Crystal  Space group  Case  Theory  Remark  Result
RuHf₂Si₂  C2/m  -  DFT (PBEsol)  -  bulk elastic modulus 182 GPa
NbW3Se7Te  P3m1  S substituting for Se (site 4 of 7), 1 in 21  HSE06+D3(BJ)  -  DOS near E_F (about ±0.4 eV) 0.224 states/eV per atom
AlCu₂Ag  Pmmn  (100) surface, 6.4 Å film  r2SCAN meta-GGA  -  average nearest-neighbor distance 2.622 Å; vertical distance between the film's topmost and bottommost nuclei 4.551 Å; minimum atomic pair distance r_min 2.592 Å
Al₃Co  P6₃/mmc  (0001) surface, 11.2 Å film  HSE06 hybrid DFT  -  theoretical electronic band gap 0.0 eV
HfCu4Zn4  I4/mmm  -  HSE12  -  theoretical electronic band gap 0.0 eV
TaSi₃C₄  Amm2  neutral tantalum monovacancy, 32-atom cell  r2SCAN meta-GGA  -  DOS near E_F (about ±0.4 eV) 0.083 states/eV per atom
Au₂Ti  I4/mmm  magnesium on the titanium site, 11.1% Mg  r2SCAN meta-GGA  -  length of lattice vector a 3.440 Å; length of lattice vector c 8.565 Å; average bond length at the dopant site (10 nearest neighbors) 2.830 Å; atomic volume change ΔΩ/Ω_0 0.123 %
ZnMg₄Sr  Pmma  neutral zinc monovacancy, 48-atom cell  r2SCAN meta-GGA  -  DOS near E_F (about ±0.4 eV) 0.459 states/eV per atom
Mo₂TiWSe₈  Imm2  neutral molybdenum-on-selenium antisite (site 1 of 4), 24-atom cell  HSE06 hybrid DFT  doubtful: the cells may differ in a second way, such as a distortion that only some of them made, so their differences needn't come from the stated change  DOS near E_F (about ±0.4 eV) 0.139 states/eV per atom
WTaGeSi₃  P4mm  -  LAK  -  DOS near E_F (about ±0.4 eV) 0.211 states/eV per atom
CuUPO  P4/nmm  -  r2SCAN meta-GGA  -  net spin moment 0.5 Bohr magnetons per atom
GaNb₃C  Cmcm  -  WC  doubtful: it includes the strain energy of another functional's geometry  formation enthalpy -0.6 eV/atom
Cd4HgZn3Se8  Cm  neutral Se vacancy (site 5 of 8), 32-atom cell, from the pure elements  MS-B86bl  doubtful: it includes the strain energy of another functional's geometry  defect formation enthalpy ΔH_f 2.8 eV
Cd₃Mg₃S₅Te  Cm  neutral magnesium-on-cadmium antisite (site 3 of 3), 36-atom cell, from the pure elements  r²SCAN+rVV10  -  defect formation enthalpy ΔH_f -1.7 eV
ordered RuGe₀.₅Si₀.₅  P2₁  -  r2SCAN meta-GGA  -  formation enthalpy -0.4 eV/atom
AlGa₆P₅As₂  Cm  neutral arsenic monovacancy (site 1 of 2), 42-atom cell  optPBE-vdW  -  total spin magnetic moment of the cell 1 μB; maximum spin magnetic moment on a single atom 0.192 μB
Pt₆Y₂P  R3̄m  (0001) surface, 11.3 Å film  HSE06 hybrid DFT  doubtful: it includes the strain energy of another functional's geometry  surface energy 1.0 J/m²
CoTi₄Ge₃  I4/mcm  (101) surface, 11.0 Å film  r²SCAN+rVV10  -  work function φ 4.1 eV
Cs3YF6  P-1  neutral F vacancy (site 3 of 3), 30-atom cell  HSE06 hybrid DFT  -  mean outward NN displacement Δr around the defect 0.075 Å; greatest distance moved by any host atom 0.446 Å
Zr4SnC2Se  P-6m2  (11-20) surface, 8.5 Å film  r2SCAN meta-GGA  -  DOS near E_F (about ±0.2 eV) 0.462 states/eV per atom
Co₂Fe₃Mn₂  C2/m  (110) surface, 3.8 Å film  MACE-MPA-0 (machine-learned potential)  -  surface energy 2.4 J/m²
HgNa₂F₄  C2/m  (001) surface, 15.3 Å film  HSEsol  -  theoretical electronic band gap 4.3 eV
Cu2SnTe3  Imm2  -  MS-B86bl  -  DOS near E_F (about ±0.2 eV) 0.119 states/eV per atom
ZrPt2Ag  I4/mmm  Cu substituting for Pt, 1 in 16  HSE03  -  DOS near E_F (about ±0.4 eV) 0.321 states/eV per atom